First-principles data

Task: estimate the DFT-PBEsol result for the (001) surface of rock salt YAs [Fm-3m, #225] (thickness t = 11.7 Å).
Answer: electronic density of states near the Fermi level (within about 0.2 eV) 0.093 states/eV per atom

Q: What does DFT-PBE give for the (001) surface of alpha-MoSi2 [I4/mmm, #139] (thickness t = 3.9 Å)?
A: The electronic density of states near the Fermi level (within about 0.2 eV) is 1.133 states/eV per atom.

Task: estimate the DFT-PBEsol result for orthorhombic NbW [Cmmm, #65].
Answer: electronic density of states near the Fermi level (within about 0.2 eV) 0.607 states/eV per atom and average band velocity magnitude at E_F 7.688 10⁵ m/s

Task: estimate the optB88-vdW result for the (010) surface of orthorhombic Zr2NbCN2 [Imm2, #44] (thickness t = 6.8 Å).
Answer: electronic density of states near the Fermi level (within about 0.2 eV) 0.303 states/eV per atom

Task: estimate the DFT (LDA) result for the (001) surface of monoclinic CdAl5 [P2/m, #10] (thickness t = 21.6 Å).
Answer: electronic density of states near the Fermi level (within about 0.2 eV) 0.442 states/eV per atom

Task: estimate the DFT-PBE result for a thin (111)-oriented layer of Pt (approximately 12 Å thick).
Answer: electronic density of states near the Fermi level (within about 0.2 eV) 2.085 states/eV per atom

Q: What does DFT-r2SCAN give for tetragonal GaSb [I-4m2, #119]?
A: The electronic density of states near the Fermi level (within about 0.2 eV) is 0.367 states/eV per atom and the average band velocity magnitude at E_F is 12.75 10⁵ m/s.

Task: estimate the AM05 result for the (100) surface of La2Bi [I4/mmm] (6.9 Å film).
Answer: electronic density of states near the Fermi level (within about 0.2 eV) 1.568 states/eV per atom

Task: estimate the DFT (LDA) result for tetragonal TiCrN2 [P4/mmm, #123].
Answer: electronic density of states near the Fermi level (within about 0.2 eV) 0.541 states/eV per atom, average band velocity magnitude at E_F 3.967 10⁵ m/s, DOS spin polarization near E_F 21.36 % and maximum local spin moment 2.230 μ_B

Task: estimate the DFT-r2SCAN result for the (010) surface of marcasite-type NiSb2 (thickness t = 15.7 Å).
Answer: electronic density of states near the Fermi level (within about 0.2 eV) 0.442 states/eV per atom

Q: What does r2SCAN+rVV10 give for NbRu2Al [Fm-3m]?
A: The electronic density of states near the Fermi level (within about 0.2 eV) is 0.046 states/eV per atom.

Q: What does vdW-DF-cx give for a thin (100)-oriented layer of TaMo (thickness ≈ 10 Å, Ti substituted for the outermost Ta)?
A: The electronic density of states near the Fermi level (within about 0.2 eV) is 1.247 states/eV per atom.

Q: What does DFT-PBE give for the (001) surface of orthorhombic Ti2NbCN2 [Immm, #71] (thickness t = 9.1 Å)?
A: The electronic density of states near the Fermi level (within about 0.2 eV) is 0.470 states/eV per atom.

Q: What does WC give for AgAu2 [Immm]?
A: The electronic density of states near the Fermi level (within about 0.2 eV) is 0.252 states/eV per atom and the average band velocity magnitude at E_F is 12.64 10⁵ m/s.

Q: What does DFT-PBE give for the (100) surface of orthorhombic CuS2 [Pnnm, #58] (thickness t = 9.4 Å)?
A: The electronic density of states near the Fermi level (within about 0.2 eV) is 0.546 states/eV per atom.

Task: estimate the DFT-PBEsol result for the (001) surface of rock-salt HfC [Fm-3m] (6.9 Å film).
Answer: electronic density of states near the Fermi level (within about 0.2 eV) 0.171 states/eV per atom

Q: What does DFT-PBE give for the (010) surface of HfTiSi2 [P21/m] (7.4 Å film)?
A: The electronic density of states near the Fermi level (within about 0.2 eV) is 0.602 states/eV per atom.

Task: estimate the DFT-PBEsol result for a thin (001)-oriented layer of TaW2 (film thickness ~14 Å, {110}-oriented with respect to the parent cubic axes, Mo in place of the outermost W).
Answer: electronic density of states near the Fermi level (within about 0.2 eV) 0.625 states/eV per atom

Task: estimate the DFT-PBEsol result for the (010) surface of monoclinic AlBNAs [Cm, #8] (thickness t = 3.9 Å).
Answer: electronic density of states near the Fermi level (within about 0.2 eV) 0.461 states/eV per atom

Task: estimate the WC result for the (001) surface of CoNiSi4 [C2/m] (6.4 Å film).
Answer: electronic density of states near the Fermi level (within about 0.2 eV) 0.405 states/eV per atom

Q: What does DFT-PBEsol give for the (110) surface of B2 MgLi (thickness t = 19.4 Å)?
A: The electronic density of states near the Fermi level (within about 0.2 eV) is 0.488 states/eV per atom.

Task: estimate the DFT-PBEsol result for a thin (110)-oriented layer of PtFe (thickness ≈ 8 Å, Co substituted for the outermost Fe).
Answer: electronic density of states near the Fermi level (within about 0.2 eV) 1.114 states/eV per atom, DOS spin polarization near E_F -50.18 % and maximum local spin moment 2.931 μ_B

Q: What does DFT-PBEsol give for a thin (001)-oriented layer of Sr2CuO4 (~12 Å thick, indexed on the ordered crystal's axes, outermost Sr replaced by Ca) (remark: doubtful)?
A: The electronic density of states near the Fermi level (within about 0.2 eV) is 0.701 states/eV per atom.

Task: estimate the WC result for a two-dimensional (2D) nanosheet of 1T-TaS2 (3-layer-thick film).
Answer: electronic density of states near the Fermi level (within about 0.2 eV) 0.487 states/eV per atom

Task: estimate the DFT-PBE result for tetragonal TaNi2 [I4/mmm, #139].
Answer: electronic density of states near the Fermi level (within about 0.2 eV) 0.435 states/eV per atom and average band velocity magnitude at E_F 4.198 10⁵ m/s

Task: estimate the DFT (LDA) result for monoclinic IrRhPd2 [C2/m, #12].
Answer: electronic density of states near the Fermi level (within about 0.2 eV) 1.448 states/eV per atom and average band velocity magnitude at E_F 3.443 10⁵ m/s

Q: What does LDA+SOC give for a thin (001)-oriented layer of ScSe (approximately 8 Å thick)?
A: The electronic density of states near the Fermi level (within about 0.2 eV) is 0.547 states/eV per atom.

Task: estimate the DFT (LDA) result for the (010) surface of orthorhombic CoNiGeSi [Pmn21, #31] (thickness t = 10.6 Å).
Answer: electronic density of states near the Fermi level (within about 0.2 eV) 0.787 states/eV per atom

Task: estimate the DFT-r2SCAN result for the (001) surface of MnP-type NiSi (thickness t = 5.5 Å).
Answer: electronic density of states near the Fermi level (within about 0.2 eV) 0.553 states/eV per atom

Task: estimate the DFT (LDA) result for the (010) surface of Ga-I (thickness t = 11.6 Å) (remark: doubtful).
Answer: electronic density of states near the Fermi level (within about 0.2 eV) 0.559 states/eV per atom

Task: estimate the DFT-PBE result for the (100) surface of tetragonal LaPd2Ge2 [I4/mmm, #139] (thickness t = 6.5 Å).
Answer: electronic density of states near the Fermi level (within about 0.2 eV) 0.871 states/eV per atom

Task: estimate the DFT-PBEsol result for the (11-20) surface of rhombohedral CrMnTe2 [R3m, #160] (thickness t = 8.9 Å).
Answer: electronic density of states near the Fermi level (within about 0.2 eV) 0.627 states/eV per atom, DOS spin polarization near E_F 10.59 % and maximum local spin moment 4.735 μ_B